First-principles data

Q: What does DFT-PBEsol give for germanium at the gallium position in zinc indium gallium oxide (ZnInGaO4) (space group R3m) (ordered model, charge +1)?
A: The on-site force constant of Ge (softest direction) is 24.2 eV/Å², the on-site force constant of Ge (intermediate direction) is 29.9 eV/Å² and the on-site force constant of Ge (stiffest direction) is 29.9 eV/Å².

Task: estimate the DFT-HSE06 result for Ge on Zn's site in wurtzite ZnO (space group P63mc) (charge +2).
Answer: on-site force constant of Ge (softest direction) 33.6 eV/Å², on-site force constant of Ge (intermediate direction) 35.5 eV/Å² and on-site force constant of Ge (stiffest direction) 35.5 eV/Å²

Task: estimate the DFT-r2SCAN result for germanium at the boron position in c-BN (charge +1).
Answer: on-site force constant of Ge (in any direction) 48.7 eV/Å²

Task: estimate the DFT-PBEsol result for Ge on C's site in C (space group Fd-3m) (neutral).
Answer: on-site force constant of Ge (in any direction) 51.7 eV/Å²

Q: What does DFT-PBEsol give for germanium at the aluminum position in zincblende AlP (charge +1)?
A: The on-site force constant of Ge (in any direction) is 12.5 eV/Å².

Task: estimate the DFT-r2SCAN result for Ge on Al's site in wurtzite AlN (space group P63mc) (charge +1).
Answer: on-site force constant of Ge (softest direction) 28.0 eV/Å², on-site force constant of Ge (intermediate direction) 30.1 eV/Å² and on-site force constant of Ge (stiffest direction) 30.1 eV/Å²

Task: estimate the DFT-HSE06 result for germanium at the silicon position in 3C-SiC (neutral).
Answer: on-site force constant of Ge (in any direction) 26.0 eV/Å²

Task: estimate the DFT-PBEsol result for germanium at the aluminum position in α-Al2O3 (charge +1).
Answer: on-site force constant of Ge (softest direction) 27.2 eV/Å², on-site force constant of Ge (intermediate direction) 31.3 eV/Å² and on-site force constant of Ge (stiffest direction) 31.3 eV/Å²

Q: What does DFT-PBEsol give for germanium at the magnesium position in periclase (MgO) (charge +2)?
A: The on-site force constant of Ge (in any direction) is 25.5 eV/Å².

Q: What does DFT-PBEsol give for Ge on Al's site in zinc-blende AlAs (space group F-43m) (charge +1)?
A: The on-site force constant of Ge (in any direction) is 10.9 eV/Å².

Task: estimate the DFT-PBEsol result for germanium at the arsenic position in zincblende InAs (charge -1) (remark: the host's gap nearly or wholly closes in this functional).
Answer: on-site force constant of Ge (in any direction) 9.8 eV/Å²